First-principles data

Task: estimate the PET-OMat-S (machine-learned potential) result for cubic MgNbCo2 (space group Fm-3m).
Answer: bulk modulus K 152 GPa

Q: What does DFT-r2SCAN give for Ag2MgI4 (space group Cmmm)?
A: The bulk modulus K is 27 GPa.

Q: What does PET-MAD-S 1.6 (machine-learned potential) give for orthorhombic Nb5Pb (space group Cmmm)?
A: The bulk modulus K is 139 GPa.

Q: What does DFT-HSE06 give for rhombohedral Fe3RhSi4 (space group R3) (remark: doubtful)?
A: The bulk modulus K is 171 GPa.

Q: What does DFT-HSE06 give for cubic Au7Co (space group Fm-3m) (same cell size and shape as Ir7Co)?
A: The bulk modulus K is 421 GPa.

Task: estimate the SevenNet-l3i5 (machine-learned potential) result for Ba2FeNi3P8 (space group P-4m2).
Answer: bulk modulus K 93 GPa

Task: estimate the PET-OMat-S (machine-learned potential) result for tetragonal LaRu2Zn2C (space group P4/mmm).
Answer: bulk modulus K 143 GPa

Q: What does rev-vdW-DF2 give for ZnSiS (space group P3m1)?
A: The bulk modulus K is 66 GPa.

Q: What does DFT-PBEsol give for cubic VMnFeZn (space group F-43m) (remark: doubtful)?
A: The bulk modulus K is 201 GPa.

Q: What does MACE-MPA-0 (machine-learned potential) give for monoclinic NbW6 (space group C2/m)?
A: The bulk modulus K is 346 GPa.

Task: estimate the MACE-MPA-0 (machine-learned potential) result for orthorhombic IrNi5CuAg (space group Immm).
Answer: bulk modulus K 191 GPa

Task: estimate the MACE-MPA-0+D3(BJ) (machine-learned potential) result for GaBr2I (space group C2/m).
Answer: bulk modulus K 17 GPa

Q: What does AM05 give for B2 PdCu (space group Pm-3m)?
A: The bulk modulus K is 189 GPa.

Q: What does DFT-PBEsol give for SnCu2SbBi2 (space group Cm) (on the lattice of SnAu2SbBi2)?
A: The bulk modulus K is 30 GPa.

Task: estimate the DFT-PBEsol result for tetragonal TaW2Mo13 (space group P4/mmm).
Answer: bulk modulus K 283 GPa

Q: What does SevenNet-l3i5 (machine-learned potential) give for orthorhombic LuMn2B6 (space group Immm)?
A: The bulk modulus K is 207 GPa.

Task: estimate the DFT-PBEsol result for tetragonal MnAl2 (space group P4/mmm) (same cell size and shape as MnGa2).
Answer: bulk modulus K 102 GPa

Task: estimate the PET-OMat-S (machine-learned potential) result for rhombohedral ZrNb3Fe (space group R3m).
Answer: bulk modulus K 141 GPa

Task: estimate the DFT-PBEsol result for monoclinic HfAl2F8 (space group C2/m) (same cell size and shape as HfGa2F8).
Answer: bulk modulus K 43 GPa

Q: What does MACE-MPA-0 (machine-learned potential) give for trigonal Hf3ZrC2Te2 (space group P3m1)?
A: The bulk modulus K is 162 GPa.

Task: estimate the DFT-HSE06 result for monoclinic Nb5Pt (space group C2/m).
Answer: bulk modulus K 207 GPa

Q: What does HSE06+D3 give for cubic Kr (space group Fm-3m)?
A: The bulk modulus K is 2 GPa.
In the lab, Kr (solid, Fm-3m) shows a bulk modulus of 3.45 GPa (0 K, zero-temperature value).

Q: What does PET-MAD-S 1.6 (machine-learned potential) give for monoclinic MgCu2SiS2Se2 (space group C2)?
A: The bulk modulus K is 69 GPa.

Q: What does MACE-MPA-0 (machine-learned potential) give for CdHg2ZnTe4 (space group I-4)?
A: The bulk modulus K is 36 GPa.

Q: What does PET-OMAD-S (machine-learned potential) give for rhombohedral LaInSe2 (space group R3m)?
A: The bulk modulus K is 37 GPa.

Q: What does PET-OMAD-S (machine-learned potential) give for trigonal Ir2Cu3Al3 (space group P3m1)?
A: The bulk modulus K is 149 GPa.

Q: What does DFT-HSE06 give for Ag7Tl (space group Fm-3m)?
A: The bulk modulus K is 81 GPa.

Task: estimate the DFT-PBEsol result for trigonal Sr2In6Sn (space group P-3m1).
Answer: bulk modulus K 42 GPa

Q: What does DFT-r2SCAN give for tetragonal ZrPt3 (space group I4/mmm) (same cell size and shape as ZrAl3)?
A: The bulk modulus K is 171 GPa.

Task: estimate the PET-OMat-S (machine-learned potential) result for rhombohedral SrCoCuZn (space group R3m) (remark: doubtful: the cell is unstable against strain in DFT).
Answer: bulk modulus K 55 GPa

Q: What does PET-MAD-S 1.6 (machine-learned potential) give for tetragonal YScMg6 (space group P4/mmm)?
A: The bulk modulus K is 41 GPa.

Task: estimate the PET-OMat-S (machine-learned potential) result for monoclinic Sc2CuC2 (space group C2/m) (remark: doubtful: it relaxed to a cell whose proportions differ from the given one's by over 8%).
Answer: bulk modulus K 102 GPa